Calculated properties

Rb3TmY2O6 in C2/m by r²SCAN → nearest neighbours (Tm–O) 2.27 Å, nearest neighbours (Y–O) 2.31 Å, nearest neighbours (Rb–O) 2.90 Å
Ca6Pt3Ag in P21/m by r²SCAN → formation energy -0.68 eV per atom
Mg5Pt2 in Ibam by r²SCAN → volume 18.1 Å³ per atom
InBO3 in Pnma by r²SCAN → energy above hull 45 meV/atom, cohesive energy 5.67 eV/atom, density 5.34 g/cm³